Calculated properties

crystal  symmetry  case  theory  remark  result
gas-phase negative ion formation via e⁻ + ScCl2(NCO) → ScCl(NCO) + Cl⁻  -  -  ωB97M-V//ωB97X-D3(BJ)  not checked against measurements; unsure, as CCSD(T) disagrees  0 K thermochemical limit for the reaction 1.61 eV
monoclinic HfO2  P21/c  substitutional mercury on the hafnium site, net spin 1 μB at charge -1 and 0 μB at charge -2  DD-r²SCAN  the host also self-traps holes; such values missed their lab check  spectral width of the emission at T = 0 K (h⁺ capture, initial q = -2) 0.40 eV